Simulation summary

1. ScZrOs2(111) (Fm-3m, #225): DFT (r2SCAN) surface energy 2.75 J/m²
2. TiV5W3Ag (Pmma, #51): DFT (r2SCAN) calculated density 10.83 g/cc, energy relative to the most stable decomposition products 19 meV per atom, E_coh per atom 5.53 eV atom⁻¹, Fermi-level density of states 0.99 per eV per atom
3. Sc3CuZn2N (P4/nmm, #129): DFT (r2SCAN) incompressibility 107 GPa
4. HgV2O6 (C2/m, #12): r2SCAN+rVV10 modulus of rigidity 37 GPa, modulus of elasticity in tension 98 GPa
5. V12WN3 (P-1, #2): DFT (r2SCAN) formation enthalpy -0.62 eV atom⁻¹
6. CsY2Te3 (P-6m2, #187): r2SCAN+rVV10 calculated density 5.40 g/cc, energy relative to the most stable decomposition products 17 meV per atom, E_coh per atom 4.45 eV atom⁻¹, Fermi-level density of states 0.36 per eV per atom
7. Ti4Fe7Si (P-3m1, #164): DFT (r2SCAN) average energy of a set of vacancies 2.18 eV
8. LiCl·H2O (Cmcm): hybrid DFT (HSE06) theoretical band gap Eg 5.62 eV
9. Pd4AgHg3 (P4/mmm, #123): DFT (r2SCAN) modulus of rigidity 38 GPa, modulus of elasticity in tension 105 GPa
10. ZnHfTe (P4/nmm): r2SCAN+rVV10 largest atom-resolved magnetic moment 0.09 Bohr magnetons, magnetization 0.04 T, Fermi-level spin polarization magnitude 13 %
11. YBi(BO3)2 (Pmn21): hybrid DFT (HSE06) theoretical band gap Eg 4.74 eV
12. RbPt2IrSe6 (C2/m, #12): r2SCAN+rVV10 modulus of rigidity 16 GPa, modulus of elasticity in tension 42 GPa